Simulation summary

Task: estimate the PBEsol on HSE06 geometries result for a defect pair of a substitutional Se dopant and a substitutional Zn dopant (SeSi–ZnSi) in c-Si (charge +1, spin 1/2, about Cs symmetry, nucleus: Se with 3 Si at 2.44 to 2.45 Å and 1 Zn at 2.62 Å, part of the defect, 3.99 Å from the atom with the most spin) (remark: probably depends on the cell's size; the isotropic part lacks core polarization; in a test radical the isotropic part was over 25% off the all-electron value).
Answer: isotropic ⁷⁷Se hyperfine coupling constant -6.27 MHz and anisotropic ⁷⁷Se hyperfine coupling constant b (A∥ = a + 2b) 3.28 MHz